First-principles data

gas-phase reaction TeH(OEt) → Te + EtOH / ωB97M(2)//PBE0-D3(BJ) (remark: not checked against measurements; the products need a change of spin) / activation enthalpy at 298 K (one step) 156.5 kJ/mol
β-Si₃N₄(0001) with NH₂ and NH coverages of 6.0 and 6.0 nm⁻², band of the antisymmetric deformation of CH3 bonded to O (6 modes per cell) at the reacting site after the step N-H* + Hf(OMe)4 → N-Hf(OMe)3* + MeOH, 1.5 nm² cell / PBEsol (remark: such values missed their lab check in r2SCAN+rVV10; the product may have lower forms) / harmonic wavenumber (intensity-weighted mean) 1416 cm-1
Hf₀.₅Zr₀.₅O₂, tetragonal, S.G. P42/nmc, 6.25% of cation sites occupied by Ti, stress-free, one quasi-random Hf15Zr15Ti2O64 cell / LDA (remark: not checked against measurements) / shortest edge of the pseudocubic cell 5.006 Å / middle edge of the pseudocubic cell 5.010 Å / longest edge of the pseudocubic cell 5.105 Å
fcc Rh Σ9 (221)[1-10] symmetrical tilt grain boundary containing F, substituting for Rh, 2.31 solute atoms per nm² / r2SCAN / shortest F-Rh distance 2.04 Å / Bader charge of the F solute -0.68 e / expansion normal to the boundary, relative to the clean one -0.06 Å
the aqueous equilibrium [VO2F2]⁻ + HF + H2O ⇌ [VOF3(OH)(H2O)]⁻ / ωB97M-V/C-PCM//B3LYP-D4 with no outer waters (remark: not checked against measurements, and ωB97M-V/SMD's mean absolute error on binding constants is 8.1 log units) / log10 of the equilibrium constant at 25 °C -0.5
SiCl₃OCH(CH₂N(CH₃)₂)(CH₃) adsorbed on the mixed Ni/Si-terminated NiSi(111) surface / rev-vdW-DF2 / shortest bond from adsorbate N to surface Si 2.09 Å / C-C bond length within the adsorbate 1.52 Å / longest C-N bond length within the adsorbate 1.51 Å / C-O bond length within the adsorbate 1.45 Å / O-Si bond length within the adsorbate 1.62 Å / longest Si-Cl bond length within the adsorbate 2.05 Å
isolated slab with 12 metal-atom layers built from bulk ferroelectric Pca21 Hf₀.₅Zr₀.₅O₂ in the (011) orientation, polar axis c, Hf and Zr in alternate planes, with 3 H2O taken up on each face and 1 × (H⁺ taken off on the positive face and H⁺ added on the negative face) per 37 Å² cell / r2SCAN+rVV10 (remark: not checked against measurements) / change from the bulk in the spacing between cation layers 7 and 8 (counted from the polarization's positive face) -0.2 % / change from the bulk in the spacing between cation layers 8 and 9 (counted from the polarization's positive face) 0.2 % / change from the bulk in the spacing between cation layers 9 and 10 (counted from the polarization's positive face) -0.1 % / change from the bulk in the spacing between cation layers 10 and 11 (counted from the polarization's positive face) 1.1 % / change from the bulk in the spacing between cation layers 11 and 12 (counted from the polarization's positive face) -4.0 %
4H-SiC, carbon–silicon divacancy, 4H polytype, charge +1, spin 3/2, on the hexagonal site of C and the hexagonal site of Si, about C3v symmetry, nucleus: Si with 4 C at 1.85 to 1.89 Å, 1.85 Å from the atom with the most spin, mean of 3 alike / HSE06 (remark: a state with opposed spins is lower; not HSE06's ground state; the isotropic part lacks core polarization) / principal ²⁹Si hyperfine value (smallest in size) 10.4 MHz / principal ²⁹Si hyperfine value (middle in size) 10.4 MHz / principal ²⁹Si hyperfine value (largest in size) 10.7 MHz
intermediate in the aqueous cleavage of the Si-F bond of Si(SiH3)3-F (a cluster model of silicon after a halogen's etch) by water, 3 further explicit waters, in pure water, associative path; at this point: adduct / ωB97M-V/SMD//B3LYP-D4 / Si-F Wiberg bond order (bond to the leaving group) 0.38 / intrinsic atomic orbital charge on the central Si 0.60 e / intrinsic atomic orbital charge on the leaving F -0.69 e / Si-O Wiberg bond order (new bond) 0.42
the reaction CH2CHCHC* → CHCHCHC* + H* on Ir(111) / rev-vdW-DF2 (remark: not checked against measurements) / reaction energy (each species adsorbed separately) -0.04 eV
Sm-doped tetragonal (P42/nmc) Hf₀.₅Zr₀.₅O₂ with Sm on 6.25% of cation sites and compensating vacancies on 1.56% of O sites, stress-free, one quasi-random Hf15Zr15Sm2O63 cell / PBEsol (remark: not checked against measurements; the tetragonal cell is distorted, and is tetragonal only on average; 4f levels left out) / calculated band gap (counting any defect levels) 4.0 eV
the reaction Ti(CH3)Cp2* → Ti(CH3)(Cp)* + (Cp)* on Al-terminated Al3Ti(110) / r2SCAN+rVV10//rev-vdW-DF2 (remark: this method puts whole depositions too far uphill) / reaction energy (each species adsorbed separately) -0.10 eV
Mo₃Al [No. 223], oxygen trapped by the molybdenum vacancy, O next to 1 Al and 3 Mo / PBEsol on rescaled r2SCAN geometries (remark: not checked against measurements) / binding energy of interstitial O to the vacancy (positive if they attract, without zero-point energy) 2.19 eV / binding energy of interstitial O to the vacancy (positive if they attract, with zero-point energy from r2SCAN) 2.23 eV
reaction H2* → 2 H* on CoSi2(110) / non-spin-polarized r2SCAN+rVV10//rev-vdW-DF2 (remark: the same calculation in rev-vdW-DF2 missed its lab check; these minima needn't be the lowest) / forward barrier from the local minimum just before the transition state 0.194 eV / reverse barrier from the local minimum just after the transition state 0.434 eV
B(NMe2)3 adsorbed on α-cristobalite SiO2(101) with 4.9 single silanols per nm², coverage 0.61 per nm², intact / r2SCAN+rVV10 (remark: this method missed its lab check) / adsorption energy (negative if bound) -0.84 eV
ZnTe [No. 216], substitutional As on the Te site at the (111) intrinsic stacking fault, charge -1 / HSE06 on r2SCAN geometries (remark: not checked against measurements) / segregation energy (on the site nearest the fault plane, negative if bound, from the side of the polar fault on which the guest's energy is lower) 0.036 eV / segregation energy (on the lowest site near the fault, negative if bound, from the side of the polar fault on which the guest's energy is lower) 0.021 eV
B-substituted Si₃Ge (P-4m2, 4.17% of the Si sublattice, dopant concentration 1.5×10²¹ cm⁻³), ordered alloy, periodic array of neutral dopants, site beside 4 Si, at the undoped r2SCAN lattice, site symmetry -42m / r2SCAN (remark: not checked against measurements; another form is close in energy, and other methods may prefer it) / mean nearest-neighbor distance of B 2.098 Å / displacement of B from the lattice site 0.00 Å / mean nearest-neighbor distance of the replaced atom in the undoped host 2.362 Å / mean linear lattice strain if the cell were freed -0.909 % / lattice strain along c if the cell were freed -0.848 % / lattice strain perpendicular to c if the cell were freed -0.940 %
clean (100) surface of TiN, reaction MoF6 → MoF5* + F* at a full inhibitor layer of aniline (bound by aniline → C6H6N* + ½ H2; 4.5 per nm²), 1.78 nm² cell / rev-vdW-DF2//r2SCAN+rVV10 (remark: not checked against measurements; the top may be a constrained point on the way into the layer) / transition-state energy (relative to the separated reactants) 0.81 eV / shift of the transition-state energy by the inhibitor (inhibited less uninhibited surface, each at its best site) 4.43 eV
Si–O bond cleavage in Si(OH)F₂-OSiH₃ (a cluster model of SiO₂) by aqueous NH₂OH attacking through its O atom, 3 further explicit waters, etchant at 1 mol/L, an alternative to the lowest path found, associative path / DLPNO-CCSD(T)/CBS//B3LYP-D4 plus ωB97M-V/SMD solvation (remark: this method missed its lab check) / Gibbs energy barrier at 25 °C (largest rise from the reactants or any minimum reached first) 74.0 kJ/mol
a single Ru adatom on Si(111), with one H on each top Si atom, including any reaction with the surface / rev-vdW-DF2 (remark: the same calculation in r2SCAN+rVV10 missed its lab check; it reacts with the surface, and a lower structure may well be missing) / binding energy against the free atom (positive if bound) 4.58 eV
gaseous Cu(hfac), name: (hexafluoroacetylacetonato)copper / ωB97M-V//ωB97X-D3(BJ) (remark: not checked against measurements) / vertical electron affinity 0.91 eV / adiabatic electron affinity 1.50 eV / anion vertical detachment energy 1.91 eV
a-InGaZnO (In:Ga:Zn = 10:1:1), Ga atom (bonded to 4 O; 3.20 Å from the defect) at interstitial H (charge +1; as a hydroxyl; nearest metals In at 2.6 Å, In at 2.6 Å, In at 3.0 Å, In at 3.1 Å and In at 3.2 Å) / LAK on r2SCAN geometries (remark: such values missed their lab check; a learned potential made the glass; includes a lasting rearrangement of the glass; the sign means little, as η is near 1) / quadrupole coupling C_Q of ⁷¹Ga -15.3 MHz
gas-phase dissociative electron attachment e⁻ + HfCpMe2 → HfCpMe⁻ + CH3 / B2GP-PLYP-D3(BJ)//ωB97X-D3(BJ) (remark: not checked against measurements; spin-contaminated) / thermochemical threshold energy at 0 K 2.71 eV
gas-phase reaction C6H5NH2 + Si(OH)3(Si(OH)3) → SiH(OH)3 + Si(OH)3(NHC6H5), second reactant: a molecular model of an oxygen vacancy, which is an Si-Si bond; surface modeled: silica / transition-state theory with Eckart tunneling on PW6B95-D3(BJ)//ωB97X-D3(BJ) (remark: not checked against measurements; another path may be far faster) / log10 of the rate constant in cm³ molecule⁻¹ s⁻¹ (100 °C, high-pressure limit) -32.0 / log10 of the rate constant in cm³ molecule⁻¹ s⁻¹ (200 °C, high-pressure limit) -28.9 / log10 of the rate constant in cm³ molecule⁻¹ s⁻¹ (300 °C, high-pressure limit) -26.8 / log10 of the rate constant in cm³ molecule⁻¹ s⁻¹ (400 °C, high-pressure limit) -25.4